Calculated properties

LuPd2Ge2 (space group I4/mmm)
functional: r²SCAN+rVV10
formation enthalpy: -0.75 eV atom⁻¹

Ta₂SiAs₂ (space group I4̄m2, #119)
functional: DFT (r2SCAN)
formation enthalpy: -0.57 eV atom⁻¹

MgLu₂Se₄ (space group R3̄m, #166)
functional: DFT (r2SCAN)
formation enthalpy: -1.85 eV atom⁻¹

ZnCuNi (space group P3₁12, #151)
functional: DFT (r2SCAN)
formation enthalpy: -0.11 eV atom⁻¹

NbPSe (space group Immm)
functional: r²SCAN+rVV10
formation enthalpy: -0.86 eV atom⁻¹

PbIr₂Th₂ (space group Cmmm, #65)
functional: DFT-PBEsol
formation enthalpy: -0.73 eV atom⁻¹

CrTeBr (space group Pmmn, #59)
functional: r²SCAN+rVV10
formation enthalpy: -0.71 eV atom⁻¹

GdB2C2 (space group P4/mbm)
functional: DFT (r2SCAN)
formation enthalpy: -0.51 eV atom⁻¹

Ni₄GeP (space group P2₁/m, #11)
functional: DFT (r2SCAN)
formation enthalpy: -0.36 eV atom⁻¹

Bi2MnO6 (space group P312)
functional: r²SCAN+U
formation enthalpy: -1.39 eV atom⁻¹

Sm2CuAuPb2 (space group P3m1)
functional: DFT-PBEsol
formation enthalpy: -0.56 eV atom⁻¹

SnHfO₄ (space group P2₁2₁2, #18)
functional: DFT (r2SCAN)
formation enthalpy: -2.80 eV atom⁻¹

La₂CaH₈ (space group P3̄m1, #164)
functional: DFT (r2SCAN)
formation enthalpy: -0.65 eV atom⁻¹

YKSiS₄ (space group P2₁, #4)
functional: DFT (r2SCAN)
formation enthalpy: -1.65 eV atom⁻¹

ThCr2Si2-type Ru₂BaAs₂
functional: DFT-PBE
formation enthalpy: -0.69 eV atom⁻¹

Be₂PoTe (space group Pmc2₁, #26)
functional: r²SCAN+rVV10
formation enthalpy: -0.28 eV atom⁻¹

Ba₂P₇Cl (space group P2₁/m, #11)
functional: r²SCAN+rVV10
formation enthalpy: -1.00 eV atom⁻¹

IrCoNa₂S₄ (space group P3̄m1, #164)
functional: r²SCAN+rVV10
formation enthalpy: -0.83 eV atom⁻¹

LaTeBr (space group Pmmn)
functional: r²SCAN+D4
formation enthalpy: -2.00 eV atom⁻¹

PdLiH (space group P4/mmm, #123)
functional: DFT-PBEsol
formation enthalpy: -0.42 eV atom⁻¹

LaCa₂BaSi₂ (space group P4/nmm, #129)
functional: DFT-PBE
formation enthalpy: -0.40 eV atom⁻¹

LiAsClF5 (space group P1)
functional: r²SCAN+rVV10
formation enthalpy: -2.31 eV atom⁻¹

Pt₂LaB (space group P6₂22, #180)
functional: DFT (r2SCAN)
formation enthalpy: -1.01 eV atom⁻¹

Ca3Mg4Si4 (space group Immm)
functional: DFT (LDA)
formation enthalpy: -0.43 eV atom⁻¹